Calculations on Cu3Au-type Mn3Ge with DFT (PBEsol) yield a magnetization M of 1.2 μ_B/atom. As measured, Mn3Ge (D0_22, I4/mmm) has a saturation moment per atom of 0.23 μB (298 K, composition Mn3.4Ge). Calculations on rhombohedral AuCrS2 in R-3m ((10-10) in-plane biaxial strain of -2%) with r²SCAN50 yield a magnetization M of 0.0 μ_B/atom. Calculations on rhombohedral Ba2SrMn2O8 in R-3m with PBEsol+U yield a magnetization M of 0.3 μ_B/atom. With r²SCAN+D3(BJ)-ATM, we obtain for rhombohedral vanadium(III) oxide a magnetization M of 0.8 μ_B/atom. Calculations on BaIr in R-3m (at 8 GPa) with r2SCAN meta-GGA (remark: doubtful) yield a magnetization M of 0.0 μ_B/atom. Calculations on stannite copper manganese tin selenide ((001) in-plane biaxial strain of +2%) with optB88-vdW yield a magnetization M of 0.6 μ_B/atom. Calculations on monoclinic CoC2N2S2 in C2/m (P = 1.5 GPa) with HSE06 hybrid DFT yield a magnetization M of 0.4 μ_B/atom. With DFT-LDA, we obtain for hexagonal Ta3Co2In3 in P-62m a magnetization M of 0.1 μ_B/atom. Calculations on tetragonal TaNi2Cu in I-4m2 (in the unit cell of ZrNi2Cu) with r²SCAN+rVV10 yield a magnetization M of 0.1 μ_B/atom. With DFT-LDA, we obtain for hexagonal TiAs (titanium arsenide) in P-6m2 a magnetization M of 0.3 μ_B/atom. Calculations on tetragonal VNi3 in I4/mmm (in the unit cell of TaNi3) with LAK yield a magnetization M of 0.1 μ_B/atom. Calculations on Ta4TiCN4 in P3m1 with HSE06 hybrid DFT yield a magnetization M of 0.1 μ_B/atom. With DFT-LDA, we obtain for AgFeSe2 in I-42d (on the lattice of AgFeS2) a magnetization M of 0.0 μ_B/atom. With HSE06 hybrid DFT, we obtain for tetragonal Ba2CrVSO5 in I4mm (remark: not the ground state) a magnetization M of 0.3 μ_B/atom. Calculations on rhombohedral MnCo4Ga3 in R-3m with r2SCAN meta-GGA yield a magnetization M of 0.7 μ_B/atom. Calculations on tetragonal CuFeI4 in I-4 with B1WC (remark: not the ground state) yield a magnetization M of 0.8 μ_B/atom.